Crystal  Symmetry  Theory  Result
NaLi2MnO4  Pmn21  r2SCAN+U shifted to the HSE06 gap  refractive index at 589 nm (along a) 1.93; refractive index at 589 nm (along b) 1.93; refractive index at 589 nm (along c) 1.92
Al$_5$NbPd$_4$  P4/mmm, tetragonal  r²SCAN  states at the Fermi level per eV per atom of its element (Nb 4d) 0.79; states at the Fermi level per eV per atom of its element (Pd 4d) 0.19; states at the Fermi level per eV per atom of its element (Al 3p) 0.25
SrVOF5  Pbcm  r²SCAN  mean Bader basin volume (Sr) 17.0 Å³; mean Bader basin volume (V) 6.1 Å³; mean Bader basin volume (O) 16.1 Å³; mean Bader basin volume (F) 13.7 Å³
I$_6$O$_{18}$PaRb$_2$  R$\bar{3}$, rhombohedral  r²SCAN  nearest neighbours (I–O) 1.80 Å; nearest neighbours (Pa–O) 2.26 Å; nearest neighbours (Rb–O) 3.00 Å
Ca$_3$CuZn$_3$  C2/m, monoclinic  r²SCAN  bulk modulus 42 GPa
Cl$_4$CrF$_2$Rb$_2$  Fmmm, orthorhombic  r2SCAN+U+rVV10 shifted to the HSE06 gap  refractive index at long wavelengths 1.77; electronic permittivity 3.13; refractive index at 589 nm 1.84; birefringence at long wavelengths 0.165; birefringence at 589 nm 0.224; onset of direct absorption at 1 per μm 2.72 eV
CdO$_8$Pb$_2$U  Cmmm, orthorhombic  r²SCAN  hole mass (along b) 1.1 m_e; hole mass (along c) 1.6 m_e; hole mass (along a) 3.6 m_e
CuZn2AlTe4  I-42m  r2SCAN+rVV10  electrons per atom (filled shells, Cu 3d) 9.9; band centre from the valence band top (filled shells, Cu 3d) -1.89 eV; electrons per atom (filled shells, Zn 3d) 10; band centre from the valence band top (filled shells, Zn 3d) -7.27 eV; electrons per atom (filled shells, Al 3p) 1.8; electrons per atom (filled shells, Te 5s) 1.8
ZnFeSiO$_4$·H$_2$O  Cc, monoclinic  r2SCAN+U  hole mass (along c) 7.2 m_e
Ba2AtBr3  P-4m2  r2SCAN+rVV10  nearest neighbours (Ba–Br) 3.34 Å; nearest neighbours (Ba–At) 3.49 Å
CaRu2SiC  Cmcm  r²SCAN  interband ε2 (0.5 eV) 52; interband ε2 (0.75 eV) 38; interband ε2 (1 eV) 41; interband ε2 (1.25 eV) 27; interband ε2 (1.5 eV) 19; interband ε2 (2 eV) 12
Mo$_2$VW$_2$  R$\bar{3}$m, rhombohedral  r²SCAN  mean Bader basin volume (V) 10.4 Å³; mean Bader basin volume (W) 17.2 Å³; mean Bader basin volume (Mo) 15.8 Å³